{"compound": "gas-phase oxidative addition of SiH2Cl2 to IrCl3 to form Ir(SiH2Cl)Cl4", "method": "ωB97X-D3(BJ)", "Hirshfeld partial charge on the Ir atom of the first reactant [e]": 0.28, "Si–Cl bond length (reacting bond, second reactant) [Å]": 2.04, "MBO of the reacting Si–Cl bond in reactant 2": 1.18, "q_Hirshfeld(Si) in reactant 2 [e]": 0.35}
{"compound": "gas-phase oxygen atom transfer reaction IrCl(CO)3 + N2O → IrOCl(CO)3 + N2", "method": "ωB97X-D3(BJ)", "Hirshfeld partial charge on the Ir atom of the first reactant [e]": 0.00, "N–O bond length (reacting bond, second reactant) [Å]": 1.18, "MBO of the reacting N–O bond in reactant 2": 1.74, "Hirshfeld partial charge on N at the reaction site of the second reactant [e]": 0.22}